First-principles data

Calculations on the (010) surface of Sc5HfN6 (C2/m) (14.2 Å film) with HSE03 yield a calculated VBM–CBM gap of 0.00 eV.